Calculated properties

We ran HSE06 hybrid DFT on Cr substituting for Co in CoPt3 (Pm-3m) (1 in 8) and found that its energy of substitution is 0.25 eV.
When a Sb-on-P substitution (Sb_P) in Al4PAs3 (I-42m, no. 121) (sublattice concentration 1/5) is calculated with r2SCAN meta-GGA, the energy of substitution is 1.23 eV.
We ran r2SCAN+rVV10 on Sb substituting for W in W (Im-3m) (1 in 32) (remark: doubtful) and found that its energy of substitution is 1.82 eV.
When P substituting for S (site 2 of 3) in W2S3Se (P1) (1 in 18) is calculated with DFT-LDA (remark: doubtful: it includes the strain energy of another functional's geometry), the energy of substitution is 2.03 eV.
When a Ti-on-Mo substitution (Ti_Mo) in molybdenum mononitride (P3m1, no. 156) (sublattice concentration 1/18) is calculated with HSE06 hybrid DFT, the energy of substitution is -3.85 eV.
When Si substituting for As in Ca2ZnNAs (P4/mmm) (1 in 6) is calculated with PET-OMat-S (machine-learned potential), the energy of substitution is 1.89 eV.
When a S-on-Br substitution (S_Br) (next to 2 Mg and 1 Ni) in Mg2NiBr6 (C2/m, no. 12) (sublattice concentration 1/18) is calculated with DFT-LDA (remark: doubtful: it includes the strain energy of another functional's geometry), the energy of substitution is 1.87 eV.
We ran BEEF-vdW on a Te-on-Mo substitution (Te_Mo) in rocksaline MgMoN2 (sublattice concentration 1/8) (remark: doubtful: it includes the strain energy of another functional's geometry) and found that its energy of substitution is 7.68 eV.
We ran DFT (PBEsol) on a Si-on-Cu substitution (Si_Cu) in stannite copper cadmium tin sulphide (sublattice concentration 1/8) and found that its energy of substitution is 1.76 eV.
When an Ag-on-Mg substitution (Ag_Mg) (14-fold site) in BaMg6Sn2 (P4/mmm, no. 123) (sublattice concentration 1/24) is calculated with DFT (PBEsol), the energy of substitution is -0.24 eV.
When V substituting for Ti in TiCr2 (Fd-3m) (1 in 8) is calculated with r2SCAN-L (remark: doubtful: it includes the strain energy of another functional's geometry), the energy of substitution is 0.31 eV.
We ran r2SCAN+SOC on a Ru-on-Pd substitution (Ru_Pd) in A15 V3Pd (Pm-3n, no. 223) (sublattice concentration 1/8) and found that its energy of substitution is -0.84 eV.